According to DFT-r2SCAN, monoclinic palladium selenate (space group #15) has a static ε$_{r}$ of 5.7. According to DFT-r2SCAN, hexagonal C$_{6}$Cs$_{2}$N$_{9}$Na (space group #176) has a static ε$_{r}$ of 5.1. At the r2SCAN and r2SCAN+rVV10 level, PSe (space group P21/c) shows a static ε$_{r}$ of 6.9. According to DFT-r2SCAN, hexagonal Br$_{2}$H$_{12}$Sr$_{7}$ (space group #174) has a static ε$_{r}$ of 9.5.